First-principles data

Compound  Case  Functional  Remark  Binding energy (positive if bound) relative to interstitial F 8.0 Å into the In0.5Ga0.5As (Fermi level at the VBM of In0.5Ga0.5As) [eV]  Binding energy (positive if bound) relative to interstitial F 8.0 Å into the In0.5Ga0.5As (Fermi level at mid-gap of In0.5Ga0.5As) [eV]  Binding energy (positive if bound) relative to interstitial F 8.0 Å into the In0.5Ga0.5As (Fermi level at the CBM of In0.5Ga0.5As) [eV]
Ga dangling bond (backed by three As) with added F near the interface of Al2O3 on In0.5Ga0.5As(110)  1.1 Å beneath interface 1 in In0.5Ga0.5As, upper (110) In0.5Ga0.5As–Al2O3 interface  r2SCAN  one site in one model; the site was built around H, so may be tight; a lower structure may be missing; the passivant also bonds to other atoms; not checked against measurements  2.12  2.12  2.12